Calculated properties

InCu2Y2 in Cmmm, No. 65 was studied in DFT (r2SCAN), where its elastic constant (C44) equals 30.4 GPa, its elastic constant (C55) equals 28.8 GPa and its elastic constant (C66) equals 51.3 GPa.
Within DFT (r2SCAN), Cr2Ca2N3 in C2/m, No. 12 is found to have a formation energy of -0.89 eV/atom.
Nb4Ta2Si3C3 in C2/c, No. 15 was studied in DFT (r2SCAN), where its states at the Fermi level per eV per atom of its element (Ta 5d) equals 0.36, its states at the Fermi level per eV per atom of its element (Nb 4d) equals 0.43, its states at the Fermi level per eV per atom of its element (Si 3p) equals 0.21 and its states at the Fermi level per eV per atom of its element (C 2p) equals 0.086.
Within r2SCAN+U+rVV10, ScCoCl6 in C2, No. 5 is found to have a formation energy of -1.54 eV/atom.